## orthorhombic potassium barium bismuth oxide KBa2BiO5 (#71)
r2SCAN results
volume per atom: 19 Å^3/atom

## monoclinic As3N5 (#15), under 5 GPa
PET-OMAD-S+D3(BJ) (machine-learned potential) results
volume per atom: 14 Å^3/atom